Yb-Ni-Au compound YbNi<sub>4</sub>Au (space group F-43m) by DFT-PBEsol → theoretical density 12.56 g cm⁻³, nearest-neighbor distance averaged over all atoms 2.550 Å
Hf<sub>2</sub>CS (space group R-3m) by DFT-r2SCAN → theoretical density 11.06 g cm⁻³, nearest-neighbor distance averaged over all atoms 2.386 Å, lattice parameter along the a axis 3.405 Å, lattice parameter c 17.99 Å, ⟨d⟩ from the S site to its 6 NNs 2.687 Å
GaAl<sub>3</sub>N<sub>4</sub> (gallium aluminum nitride) (space group P-43m), +1.5% biaxial strain in the (001) plane by DFT-r2SCAN → theoretical density 3.974 g cm⁻³, nearest-neighbor distance averaged over all atoms 1.907 Å, minimum first-shell coordination distance d<sub>min</sub> of Al 1.900 Å, maximum first-shell bond length around aluminum 1.900 Å, strain component in the direction normal to (001) -1.640 %
Ba2SeTe (space group R-3m) by DFT-PBEsol → theoretical density 5.211 g cm⁻³, nearest-neighbor distance averaged over all atoms 3.340 Å, lattice parameter along the a axis 4.762 Å, lattice parameter c 23.43 Å, ⟨d⟩ from the Ba site to its 6 NNs 3.373 Å
La<sub>2</sub>AuSi (lanthanum gold silicide) (space group Amm2) by DFT-r2SCAN → theoretical density 7.635 g cm⁻³, nearest-neighbor distance averaged over all atoms 2.999 Å, lattice parameter along the a axis 4.439 Å, length of lattice vector b 4.367 Å, lattice parameter c 11.28 Å, ⟨d⟩ from the Au site to its 2 NNs 2.810 Å
Sc<sub>2</sub>In<sub>3</sub>YN<sub>6</sub> (scandium indium yttrium nitride) (space group C2/m) by DFT-r2SCAN → theoretical density 6.698 g cm⁻³, nearest-neighbor distance averaged over all atoms 2.267 Å, lattice parameter along the a axis 10.72 Å, length of lattice vector b 3.313 Å, lattice parameter c 9.295 Å, cell angle beta (conventional cell) 114.2 °
Ag2SnTeO6 (space group R3) by DFT-HSE06 → theoretical density 6.594 g cm⁻³, nearest-neighbor distance averaged over all atoms 2.038 Å, lattice parameter along the a axis 5.368 Å, lattice parameter c 16.89 Å, ⟨d⟩ from the Sn site to its 6 NNs 2.069 Å
Zr<sub>2</sub>VC<sub>3</sub> (zirconium vanadium carbide) (space group I4/mmm) by DFT-r2SCAN → theoretical density 6.319 g cm⁻³, nearest-neighbor distance averaged over all atoms 2.160 Å, lattice parameter along the a axis 3.237 Å, lattice parameter c 13.51 Å, ⟨d⟩ from the V site to its 6 NNs 2.235 Å
TiNbSe<sub>4</sub> (titanium niobium selenide) (space group P2/m) by r2SCAN+D3(BJ) → theoretical density 5.790 g cm⁻³, nearest-neighbor distance averaged over all atoms 2.560 Å, lattice parameter along the a axis 6.082 Å, length of lattice vector b 3.504 Å, lattice parameter c 6.145 Å, cell angle beta (conventional cell) 90.02 °
NbReSeTe<sub>3</sub> (space group P3m1) by r2SCAN+rVV10 → theoretical density 8.171 g cm⁻³, nearest-neighbor distance averaged over all atoms 2.683 Å, lattice parameter along the a axis 3.603 Å, lattice parameter c 13.39 Å, ⟨d⟩ from the Re site to its 6 NNs 2.690 Å
Sr-In compound Sr<sub>5</sub>In (space group R32) by DFT-r2SCAN → theoretical density 3.282 g cm⁻³, nearest-neighbor distance averaged over all atoms 3.958 Å, lattice parameter along the a axis 7.010 Å, lattice parameter c 19.72 Å, ⟨d⟩ from the In site to its 12 NNs 4.019 Å
Cd<sub>2</sub>SnSiBi<sub>4</sub> (space group I-42m) by DFT-r2SCAN → theoretical density 6.973 g cm⁻³, nearest-neighbor distance averaged over all atoms 2.790 Å, lattice parameter along the a axis 6.562 Å, lattice parameter c 13.36 Å, ⟨d⟩ from the Bi site to its 4 NNs 2.861 Å
Ni-Cu-Al compound NiCuAl<sub>2</sub> (space group R3m) by DFT-r2SCAN → theoretical density 5.753 g cm⁻³, nearest-neighbor distance averaged over all atoms 2.488 Å, lattice parameter along the a axis 2.724 Å, lattice parameter c 23.75 Å, ⟨d⟩ from the Ni site to its 12 NNs 2.591 Å
IrOI<sub>2</sub> (space group Immm) by r2SCAN+D3(BJ) → theoretical density 7.807 g cm⁻³, nearest-neighbor distance averaged over all atoms 2.304 Å, lattice parameter along the a axis 3.795 Å, length of lattice vector b 3.999 Å, lattice parameter c 12.95 Å, ⟨d⟩ from the Ir site to its 2 NNs 1.897 Å
Pb4CdS3Se2 (space group I4mm) by DFT-HSE06 → theoretical density 7.443 g cm⁻³, nearest-neighbor distance averaged over all atoms 2.805 Å, lattice parameter along the a axis 4.235 Å, lattice parameter c 29.74 Å, ⟨d⟩ from the Cd site to its 6 NNs 2.903 Å
Ca<sub>3</sub>GeO<sub>5</sub> (space group P-43m) by DFT-HSE06 → theoretical density 3.499 g cm⁻³, nearest-neighbor distance averaged over all atoms 2.041 Å, lattice parameter along the a axis 5.059 Å, ⟨d⟩ from the Ca site to its 6 NNs 2.429 Å [measured: Ca3GeO5 (triclinic, P-1): density 3.55 g/cm³]